Computed values

- TiSnS4 (Cm, no. 8), biaxial ε∥ = -3%, (100) plane: r²SCAN+D3(BJ) volume per atom 20.5 Å³/atom
- LiNi6Si4 (R-3m, no. 166): GGA-PBE theoretical E_CBM − E_VBM over the mesh k-points only (may exceed the true Eg, taken as 0 if below 0.1 eV) 0.00 eV
- Li2InPb (Fm-3m, no. 225), biaxial ε∥ = +2%, (001) plane: GGA-PBE (remark: doubtful: the k-mesh, or the interpolation on it, may be too coarse) average DOS within approximately ±0.2 eV of the Fermi level 0.375 states/eV per atom, mean carrier speed at the Fermi energy 10.64 10⁵ m/s
- Hf4ZrN5 (R-3m): GGA-PBEsol volume per atom 11.4 Å³/atom
- SnPbSe2 (Pmn21, no. 31): rev-vdW-DF2 formation energy from the elements -0.50 eV per atom
- Rh2Co4CuAl7 (Amm2, no. 38): GGA-PBEsol lattice parameter a 2.872 Å, b-axis length 4.097 Å, unit cell dimension c 28.71 Å, volumetric mass density 6.822 g/cc, average nearest-neighbour interatomic distance 2.466 Å, shortest Rh–neighbor distance in the first coordination shell 2.502 Å
- NiCu4 (C2/m, no. 12), biaxial ε∥ = +0.5%, (100) plane: LDA maximum distance from Ni to its first-shell neighbors 2.494 Å, (100) out-of-plane strain -0.497 %
- Co2AlPb2 (P-3m1, no. 164), biaxial ε∥ = +2%, (0001) plane: MACE-MPA-0 (machine-learned potential) (remark: doubtful: it relaxed to a cell whose proportions differ from the given one's by over 8%) volume per atom 21.3 Å³/atom
- HfNbB2 (Pmn21, no. 31): PET-OMAD-S (machine-learned potential) formation energy from the elements -0.83 eV per atom
- Sc2InGaO6 (P-3m1, no. 164): LDA theoretical VBM–CBM gap 2.32 eV
- CsAuSe (Cmcm, no. 63), biaxial ε∥ = +0.75%, (001) plane: r²SCAN conduction-band effective mass 0.37 m_0
- Si7Ge3Sn4 (R3m), +2% biaxial strain in the (10-10) plane: GGA-PBEsol unit cell dimension c 72.35 Å, volumetric mass density 4.232 g/cc, average nearest-neighbour interatomic distance 2.490 Å, shortest Ge–neighbor distance in the first coordination shell 2.424 Å, maximum distance from Ge to its first-shell neighbors 2.583 Å, (10-10) out-of-plane strain -1.375 %
- ZrTe2 (P-3m1, no. 164), biaxial ε∥ = +0.75%, (0001) plane: PBE+D3(BJ) average DOS within approximately ±0.2 eV of the Fermi level 0.329 states/eV per atom, mean carrier speed at the Fermi energy 5.142 10⁵ m/s, energy relative to the unstrained structure 0.866 meV per atom, mean in-plane stress (negative in compression) 0.624 GPa
- Ge2TiSiN4 (I-4, no. 82): r²SCAN average DOS within approximately ±0.2 eV of the Fermi level 0.117 states/eV per atom
- MgGeN2 (P3m1, no. 156), biaxial ε∥ = +1%, (0001) plane: MACE-MPA-0 (machine-learned potential) volume per atom 12.7 Å³/atom
- YTl2GaSe4 (P2/m, no. 10): GGA-PBEsol volumetric mass density 7.044 g/cc, average nearest-neighbour interatomic distance 2.825 Å, lattice parameter a 6.973 Å, b-axis length 3.952 Å, unit cell dimension c 7.556 Å, ∠(a, c) of the conventional cell 90.00 deg